Simulation summary

Crystal & Space group & Theory & G$_{VRH}$ [GPa] & Modulus of elasticity (Hill average) [GPa] & C$_{11}$ [GPa] & C$_{12}$ [GPa] & C$_{44}$ [GPa] & ν$_H$ \\
\hline
ordered Sn$_{0.5}$Ge$_{0.5}$ & Fm$\bar{3}$m, #225 & PET-MAD-S 1.6 (machine-learned potential) & 25.86 & 66.40 & 126.0 & 13.77 & 14.47 & 0.284 \\